With PET-OMAD-S (machine-learned potential), we obtain for W₂TeO₉ (Cmmm) a cell volume per atom of 15.2 Å³ per atom.
Calculations on ScTaIn₂As₂ (F222) (biaxially strained by +2.25% in the (001) plane, cell otherwise fixed) with DFT-PBEsol yield a calculated bandgap of 0.00 eV.
Calculations on cubic Li₃Bi (Fm3̄m) with optB88-vdW yield a lowest optical phonon frequency at Γ (imaginary shown as negative) of 153.4 cm⁻¹.
Calculations on hawleyite (CdS) (at p = 2 GPa) with DFT-r2SCAN yield a hole conductivity effective mass (directional harmonic mean) of 0.331 m_e. When CdS (phase not stated) at ambient pressure is measured, the hole mass is 0.8 m_e (weighted average).